Computed values

Calculations on the band of the bend of CH bonded to two C and Ru (mixed with the C-C stretch of CH bonded to two C and Ru; the 2nd highest in wavenumber of 7 such; one mode per cell) at the reacting site after the step RuCp2 → C10H9Ru* + H* (RuCp2 dissociates at a C-H bond of a ring) on Ir(111)-(2×2)-O (fcc hollow, 1/4 ML) (1.0 nm² cell) with rev-vdW-DF2 (remark: such values missed their lab check in r2SCAN+rVV10; the product may have lower forms) yield a harmonic wavenumber of 1273 cm⁻¹.

Calculations on a 2-atom Re nanocluster on the (101) face of α-cristobalite SiO2 carrying 2.4 Me3SiO groups/nm² and 2.4 OH groups/nm² (lowest flat-lying form) with r2SCAN+rVV10 (remark: may include a change of the surface itself; an atom lies within the surface) yield a shortest intracluster Re–Re distance of 2.08 Å, a d_min to surface O of 2.33 Å, a Bader net charge on the supported cluster (positive = electron-deficient) of 0.17 e, a Hirshfeld net spin population N↑ − N↓ of the cluster of 1.8 Bohr magnetons and an adhesion energy relative to the free cluster frozen in its supported geometry (positive = bound) of 1.00 eV.

Calculations on the reaction SiH4* → SiH3* + H* on Si-terminated NbSi2(10-12) precovered with 6.5 Br per nm² (1.53 nm² cell) with RPBE//rev-vdW-DF2 (remark: the surface itself rearranges; it binds differently on the clean surface) yield a ΔE_a,app (covered − clean), with gas-phase reference states of 1.39 eV.

With ωB97M-V/SMD//B3LYP-D4, we obtain for the cleavage of the Si–N bond of the silicon nitride cluster model Si(NH2)(OH)2-NH2 by H3PO4 in aqueous solution (3 further explicit waters, etchant at 1 mol/L, associative path) (remark: this method missed its lab check) an electronic energy of the adduct intermediate IM2 with respect to the separated reactants of -102.2 kJ/mol, a second-step (H transfer) transition-state electronic energy relative to the reactants at infinite separation of -98.3 kJ/mol and an electronic energy of the adduct (third intermediate) referenced to the infinitely separated reactants of -159.4 kJ/mol.